- isolated Ge⁰–Xe⁰ atom pair, lowest electronic state found, classical scattering by the repulsive part of the potential, by centre-of-mass energy: scalar-relativistic ωB97M-V (remark: not checked against measurements) transport cross-section σ$_{tr}$ at E = 100 eV 5.09 Å², transport cross-section σ$_{tr}$ at E = 300 eV 3.10 Å², transport cross-section σ$_{tr}$ at E = 1000 eV 1.71 Å², transport cross-section σ$_{tr}$ at E = 3000 eV 0.892 Å²
- Ti in P63/mmc, (01-19) surface, unreconstructed, vicinal to (0001): r2SCAN+rVV10 on rescaled PBEsol geometries (remark: not checked against measurements; run without spin, though a magnetic state lies lower) work function φ 4.18 eV [measured: Ti (phase not stated): work function 4.16 eV (thermal work function, thermionic)]
- near-interface regular In–O bond, a-HfO$_2$ on a-InGaZn$_4$O$_7$, 0.7 Å into the amorphous InGaZn4O7 from interface 2, total charge 0, reaction: among the atoms of In-O + H2O, a step that breaks Zn-O, O-Hf, Hf-O, Hf-O and O-H and forms In-O, Zn-O, Hf-O and O-H: RPBE (remark: one path at one site in one model; not checked against measurements) energy of the reaction-path starting point relative to the neutral site and H$_2$O at infinite separation 0.70 eV, energy of the final state with respect to the neutral site plus free H$_2$O 0.59 eV
- non-crystalline In–Ga–Zn oxide with [In]:[Ga]:[Zn] = 1:1:2, O atom (neighbours Zn at 1.96 Å (which has 3 O), Zn at 2.07 Å (5 O), In at 2.11 Å (5 O), Zn at 2.16 Å (5 O), In at 2.63 Å (6 O); 2.66 Å from the defect) at interstitial H (charge -1; as H on metal; nearest metals Zn at 1.7 Å, Zn at 1.7 Å, Zn at 2.7 Å, In at 2.9 Å and Zn at 3.0 Å): LAK ΔSCF on r2SCAN geometries (remark: not checked against measurements; a learned potential made the glass; usually not the lowest form at this charge; without the cell's charged background, about 0.2 eV higher per unit of positive charge) O 1s core-level binding energy shift relative to the O average in the defect-free film -0.25 eV
- non-crystalline In–Ga–Zn oxide with [In]:[Ga]:[Zn] = 4:1:1, 12 non-hydroxyl O atoms (those within 4 Å of the defect) at interstitial H (charge +1; as a hydroxyl; nearest metals Zn at 2.4 Å, In at 2.5 Å, In at 2.6 Å, In at 2.7 Å and In at 2.7 Å): r²SCAN (remark: not checked against measurements; a learned potential made the glass; without the cell's charged background, about 0.2 eV higher per unit of positive charge) average O 1s XPS binding-energy shift (initial-state approximation, referenced to the same atoms without the defect) 0.08 eV
- isolated He⁰–Ni⁰ atom pair, lowest electronic state found, classical scattering by the repulsive part of the potential, He striking Ni at rest, by laboratory energy: scalar-relativistic r2SCAN (remark: not checked against measurements) −(1/N)(dE/dx)_n at E = 107 eV 14.2 eV Å², −(1/N)(dE/dx)_n at E = 320 eV 20.9 eV Å², −(1/N)(dE/dx)_n at E = 1068 eV 28.3 eV Å², −(1/N)(dE/dx)_n at E = 3205 eV 30.3 eV Å²
- the reaction SiClF* → SiF* + Cl* on Ru/Si-terminated CsCl-type RuSi(110): harmonic transition-state theory on r2SCAN+rVV10//rev-vdW-DF2 (remark: the same calculation in rev-vdW-DF2 missed its lab check on barriers) log10(k$_f$/s⁻¹) at 200 °C 5.7, log10(k$_f$/s⁻¹) at 300 °C 6.9, log10(k$_f$/s⁻¹) at 400 °C 7.7, log10 of the backward rate constant in site⁻¹ s⁻¹ at 300 °C and unit coverages 10.9
- gaseous Cu(vtms)⁻, singlet, in loosely held pieces, anion of: (vinyltrimethylsilane)copper: ωB97X-D3(BJ) ZPE 4.195 eV